Computed values

* orthorhombic K3B3O4(OH)4·2H2O (Cmc2_1, no. 36): HSE theoretical minimum direct band gap 6.55 eV, theoretical band gap including spin-orbit coupling 6.52 eV
* triclinic Cu2Mg7O9 (P-1, no. 2): HSE theoretical minimum direct band gap 3.65 eV
* monoclinic ordered Cs0.5K0.5TlF2 (P2/m, no. 10): r²SCAN theoretical minimum direct band gap 3.35 eV, theoretical band gap including spin-orbit coupling 3.13 eV
* orthorhombic S7Sr3U (Imm2, no. 44): HSE theoretical minimum direct band gap 2.53 eV
* α-CrF4: GW (G0W0 from r2SCAN) theoretical minimum direct band gap 3.86 eV, theoretical band gap including spin-orbit coupling 3.85 eV, Z factor at the valence band edge 0.72, quasiparticle renormalization factor Z at the CBM 0.71
* Ba5Cr3O13 (P21): HSE theoretical minimum direct band gap 1.70 eV
* Ce2SiO4Te (Pbcm): HSE theoretical minimum direct band gap 2.92 eV
* chalcopyrite In0.5Al0.5As: HSE theoretical minimum direct band gap 1.64 eV, theoretical band gap including spin-orbit coupling 1.55 eV
* trigonal GeHSi2 (P-3m1, no. 164): HSE theoretical minimum direct band gap 1.33 eV, theoretical band gap including spin-orbit coupling 1.13 eV
* trigonal Al2Cr4Se9 (P-3c1, no. 165): HSE theoretical minimum direct band gap 1.26 eV
* orthorhombic HgPSbSr2 (Cmc2_1, no. 36): HSE theoretical minimum direct band gap 0.51 eV, theoretical band gap including spin-orbit coupling 0.46 eV, theoretical lowest direct bandgap including spin-orbit interaction 0.46 eV
* monoclinic CsCmW2O8 (C2/c, no. 15): HSE theoretical minimum direct band gap 5.05 eV, theoretical band gap including spin-orbit coupling 4.40 eV
* tetragonal FeGeHLa (P4/nmm, no. 129): HSE theoretical minimum direct band gap 0.34 eV
* monoclinic NaO6Sr2Te (P2_1/c, no. 14): HSE theoretical minimum direct band gap 0.82 eV
* CsTlY2S4 (P-6m2): HSE theoretical minimum direct band gap 3.47 eV, theoretical band gap including spin-orbit coupling 2.44 eV, theoretical lowest direct bandgap including spin-orbit interaction 3.44 eV
* trigonal NaO6SbTe (P-31c, no. 163): r²SCAN theoretical minimum direct band gap 3.49 eV, theoretical band gap including spin-orbit coupling 3.29 eV